1. niobium indium carbide MAX phase, B substitutional on C (B(C)), 1 in every 8 substituted: PET-OMat-S (machine-learned potential) energy of substitution 0.23 eV
2. Mg2Zn3O5 (Cm), Ag substituting for Zn (site 3 of 3), 1 in 9: MACE-MPA-0 (machine-learned potential) energy of substitution 3.27 eV
3. GeSi5N8 (I-4), Ga substituting for Si (site 1 of 2), 1 in 10: DFT-LDA (remark: doubtful: it includes the strain energy of another functional's geometry) energy of substitution 3.35 eV
4. AlCuSi₂N₄ (I4̄, #82), In substitutional on Al (In(Al)), 1 in every 4 substituted: DFT (PBE) energy of substitution 3.43 eV
5. vacancy-ordered double perovskite Rb2SnBr6 (Fm-3m), Pb substituting for Sn, 1 in 4: PET-OMat-S+D3(BJ) (machine-learned potential) energy of substitution 1.36 eV
6. PAsO₄ (Pnma, #62), Ge substitutional on P (Ge(P)), 1 in every 8 substituted: r2SCAN+D3(BJ) energy of substitution 4.63 eV
7. ZnMg₃S₄ (P6̄m2, #187), Li substitutional on Zn (Li(Zn)), 1 in every 4 substituted: DFT (PBEsol) energy of substitution -0.13 eV
8. cubic strontium difluoride, Na substitutional on Sr (Na(Sr)), 1 in every 8 substituted: vdW-DF-C09 (remark: doubtful: it includes the strain energy of another functional's geometry) energy of substitution 7.36 eV
9. BiSbSeTe₂ (R3m, #160), Ge substitutional on Sb (Ge(Sb)), 1 in every 7 substituted: PBE+D3 (remark: doubtful: it includes the strain energy of another functional's geometry) energy of substitution 0.36 eV
10. GaSc3O6 (R-3), Pb substituting for Sc (site 1 of 2), 1 in 12: DFT (PBE) energy of substitution 7.67 eV
11. Zn₂Cd₄SSe₅ (P3m1, #156), Au substitutional on Zn (Au(Zn)) (site 2 of 2), 1 in every 6 substituted: DFT-LDA (remark: doubtful: it includes the strain energy of another functional's geometry) energy of substitution 2.35 eV
12. AlZnScO₄ (R3m, #160), Li substitutional on Zn (Li(Zn)), biaxially strained by -3% in the ordered crystal's own (0001) plane, 1 out of 4: PET-OMat-S (machine-learned potential) energy of substitution 0.32 eV
13. SiGe (Cm, #8), B substitutional on Si (B(Si)) (site 4 of 5), 1 in every 15 substituted: PET-OMAD-S (machine-learned potential) energy of substitution 0.50 eV
14. 1T-platinum(IV) selenide (P3̄m1, #164), Bi substitutional on Se (Bi(Se)), 1 in every 18 substituted: SevenNet-0 (machine-learned potential) (remark: doubtful: it includes the strain energy of another functional's geometry) energy of substitution -0.16 eV
15. InAl2P3 (P3m1), Pb substituting for In, under -2.4% of biaxial strain in the (0001) plane ({111} on the underlying cubic axes), 1 in 4: DFT-LDA (remark: doubtful: it includes the strain energy of another functional's geometry) energy of substitution 1.69 eV
16. Mo₃WTa₃ (R3m, #160), Nb substitutional on Ta (Nb(Ta)) (site 3 of 3), (0001)-oriented, in-plane biaxial strain of -2.25%, 1 of 12 sites doped: rev-vdW-DF2 (remark: doubtful: it includes the strain energy of another functional's geometry) energy of substitution 0.20 eV